Calculated properties

r2SCAN+rVV10 gives perovskite-type BaTiO₃ in which 1 Ba are replaced by Bi and 1 Ba by K, per 8 formula units (space group Cm, lowest-energy configuration sampled, fully relaxed at zero pressure) (remark: not checked against measurements; functionals give different space groups) a mean bond length of Ti of 1.938 Å, a shortest bond of Ti of 1.800 Å, an effective coordination number of Ti of 5, a largest displacement of Ti from its ideal site of 0.27 Å and a largest displacement of O from its ideal site of 0.12 Å.
r2SCAN+rVV10 on rescaled rev-vdW-DF2 geometries predicts that interstitial O beneath the TiN(100) surface (1.4 O/nm², most stable site at depth ≤ 2.15 Å) (remark: the same calculation in rev-vdW-DF2 missed its lab check on pure metals; a host atom moved far off its site) has an absorption energy (O taken from gaseous H2O minus H2, negative if exothermic) of 2.77 eV and an energy relative to O on the surface of 3.52 eV.
HSE06 predicts that C on Si's site next to Hf on Si's site in β-Si3N4 (space group P63/m) (in its lowest form at each charge) (remark: the supercell may bias an open shell's anisotropy; not checked against measurements) has a lowest principal value of the elastic dipole (positive if it expands the crystal) (charge +1, Fermi level at the valence band top) of 1.4 eV, a middle principal value of the elastic dipole (positive if it expands the crystal) (charge +1, Fermi level at the valence band top) of 3.7 eV and a highest principal value of the elastic dipole (positive if it expands the crystal) (charge +1, Fermi level at the valence band top) of 26.8 eV.
r2SCAN+rVV10 on r2SCAN geometries predicts that the recoil ejection of Si(SiH)F2 from the surface of hydrogen-terminated silicon (111) surface (one H per topmost atom) after uptake of 1.7 HF per square nanometer (Si(SiH)F₂ recoiling as a unit along the outward normal, bound to the surface by 3 Si–Si bonds, its Si initially 2.98 Å below the uppermost atom, 1.15 nm² supercell at 0 K) (remark: the same calculation in r2SCAN missed its lab check on differences between elements' cohesive energies) has a frozen-atom removal energy (to take neutral Si(SiH)F2 far away with every atom frozen) of 7.41 eV.